Simulation summary

According to MACE-MPA-0 (machine-learned potential), lead replacing tin (PbSn) in a sheet of Hf2SnSe6 (1/4 substitution) has a substitution energy of 0.4 eV. According to DFT (PBEsol), Fe13Si2 (C2/m) has a unit-cell edge length a of 11.75 angstrom, a lattice constant b of 3.911 angstrom, a cell parameter along the c axis of 7.268 angstrom, a calculated density of 8.075 g/cm^3, a mean distance to the closest neighbouring atom of 2.392 angstrom and a lattice angle β of the conventional cell of 105.6 deg.